{"compound": "bare tetragonal SrTiO3(001), TiO2-ended", "system": "ordered monolayer of the amine C8H19N (R-NH2 → RNH2*, R = octyl), 4.95 molecules per nm², 3 per cell", "method": "r²SCAN+rVV10 on rev-vdW-DF2 geometries", "remark": "this kind of calculation missed its lab check; such changes were mostly too negative", "change in work function on coating (the step in the vacuum level, with no band bending) [eV]": -2.88}
{"compound": "a single Cu adatom on Al(111) with Sn in a quarter of its top layer", "method": "DFT-PBEsol", "remark": "the same calculation in r2SCAN+rVV10 missed its lab check on metal adatoms; the adatom is metastable, as it's lower once it enters or rearranges the surface; the added element's arrangement is assumed", "adsorption energy from the free atom (negative if bound) [eV]": -3.348}